An O atom (bonded to 1 In, 2 Ga and 1 Zn at 1.89 to 2.39 Å) in a-InGaZnO (In:Ga:Zn = 1:3:2) (sample 4, generated by quenching, no defect introduced) was studied in DFT-r2SCAN (remark: such values missed their lab check; a learned potential made the glass), where its C_Q(¹⁷O) equals -1.82 MHz and its asymmetry parameter of the nuclear quadrupole interaction equals 0.83.
Within RPBE, the C(Si) defect in scandium silicide (ScSi) (space group No. 63) (remark: not checked against measurements) is found to have a relative formation energy of C (most stable site = 0) under extreme Sc-rich conditions, at which a native defect forms at no energy cost of 0.00 eV, a relative formation energy of C (most stable site = 0) under extreme Si-rich conditions, at which a native defect forms at no energy cost of 2.01 eV and a formation energy relative to the most stable C site, at the midpoint of the chemical potential range of 0.39 eV.